DFT results

tetragonal Rb2Zn2Sb2I (001) (No. 139) was studied in r2SCAN, where its surface formation energy equals 0.3 J/m2.
Within r2SCAN, orthorhombic Pd3S (111) (No. 63) is found to have a surface formation energy of 1.1 J/m2.
Within r2SCAN, tetragonal PdZn3 (110) (No. 139) is found to have a surface formation energy of 1.3 J/m2.
trigonal BaGe4O9 (11-21) (No. 150) was studied in r2SCAN, where its surface formation energy equals 0.9 J/m2.
Within r2SCAN, orthorhombic Pd2Ga (013) (No. 62) is found to have a surface formation energy of 1.4 J/m2.
A (011) slab of triclinic (C2H6)(CH4)(HCl)2(PClF2) (No. 1) was studied in r²SCAN+rVV10 (remark: perhaps lowered by a distortion), where its surface formation energy equals 0.1 J/m2.
The (101) surface of ScMgAl2 (I4/mmm) was studied in r²SCAN+rVV10, where its surface formation energy equals 1.3 J/m2.
cubic ThAu2Sn (111) (No. 225) was studied in r2SCAN, where its surface formation energy equals 0.9 J/m2.
Within r2SCAN, trigonal BaGe2 (11-20) (No. 164) is found to have a surface formation energy of 0.5 J/m2.
cubic AgAuZn2 (111) (No. 225) was studied in r2SCAN, where its surface formation energy equals 1.0 J/m2.
Within PBEsol, the (001) surface of Sc5MoTcC7 (Amm2) is found to have a surface formation energy of 2.1 J/m2.
Within r²SCAN+U, the (100) surface of Cd3Ge3Mo2O12 (Ia-3d) is found to have a surface formation energy of 1.2 J/m2.
Within r²SCAN+rVV10, the (1-11) surface of Cs4Te2Se3S (P1) is found to have a surface formation energy of 0.3 J/m2.
Within r²SCAN+rVV10, hexagonal CsRhTe2 (10-12) (No. 194) is found to have a surface formation energy of 0.5 J/m2.
orthorhombic CaGeN2 (102) (No. 19) was studied in r²SCAN+U, where its surface formation energy equals 1.6 J/m2.
Within r2SCAN, the (01-15) surface of SrYAlTiO6 (R3) is found to have a surface formation energy of 1.3 J/m2.
α-Li2O (111) was studied in r2SCAN, where its surface formation energy equals 0.7 J/m2.
Within r2SCAN, orthorhombic GeO2 (011) (No. 31) (remark: may be polar) is found to have a surface formation energy of 1.3 J/m2.
trigonal Hg9Al2Ge4F24 (10-12) (No. 147) was studied in r²SCAN+rVV10 (remark: perhaps lowered by a distortion), where its surface formation energy equals 0.5 J/m2.
monoclinic Nb2V2C3 (001) (No. 12) was studied in r2SCAN, where its surface formation energy equals 2.4 J/m2.
Within PBEsol, A15 Mo3Ge (310) is found to have a surface formation energy of 2.8 J/m2.
Within r2SCAN, tetragonal PbO2 (110) (No. 87) is found to have a surface formation energy of 0.5 J/m2.
Within r2SCAN, orthorhombic HoScPd (001) (No. 62) is found to have a surface formation energy of 1.3 J/m2.
The (041) surface of PaTe5 (Cmcm) was studied in r²SCAN+rVV10, where its surface formation energy equals 0.2 J/m2.